formula & symmetry & functional & result \\
\hline
C11H16N2O3 & P-1 & r²SCAN+rVV10 shifted to the HSE06 gap & refractive index at 589 nm (at 43° from c) 1.56; refractive index at 589 nm (at 36° from b) 1.72; refractive index at 589 nm (at 46° from a) 1.73 \\
Fr$_{2}$Np$_{3}$O$_{14}$Te$_{2}$ & P-1 & r²SCAN shifted to the HSE06 gap & refractive index at 589 nm (at 6° from c) 1.83; refractive index at 589 nm (at 44° from b) 1.87; refractive index at 589 nm (at 27° from a) 1.92 \\
LiMgPS4 & I-4 & r²SCAN shifted to the HSE06 gap & refractive index at 589 nm (across c) 2.11; refractive index at 589 nm (along c) 2.05 \\
C$_{8}$H$_{10}$O$_{8}$ & P2$_{1}$/c & r²SCAN+rVV10 shifted to the HSE06 gap & refractive index at 589 nm (at 52° from a) 1.48; refractive index at 589 nm (along b) 1.95; refractive index at 589 nm (at 37° from c) 2.07 \\
Mg3Al2N4 & C2/c & r²SCAN shifted to the HSE06 gap & refractive index at 589 nm (along b) 2.07; refractive index at 589 nm (at 3° from c) 2.12; refractive index at 589 nm (nearly perpendicular to the bc plane) 2.13 \\
CrP$_{2}$RbSSe$_{6}$ & C2 & r²SCAN+rVV10 shifted to the HSE06 gap & refractive index at 589 nm (perpendicular to the ab plane) 2.60; refractive index at 589 nm (along b) 2.80; refractive index at 589 nm (along a) 2.88 \\
Bi$_{2}$MnO$_{6}$Zn & R3 & r²SCAN+U shifted to the HSE06 gap & refractive index at 589 nm (across c) 2.76; refractive index at 589 nm (along c) 2.68 \\
KMnSb & P4/nmm & r²SCAN+rVV10 shifted to the HSE06 gap & refractive index at 589 nm (across c) 3.72; refractive index at 589 nm (along c) 3.13 \\